formula & functional & bulk modulus K [GPa] & lab value \\
\hline
fcc gold & LDA & 211 & bulk modulus = 166 GPa (fcc) \\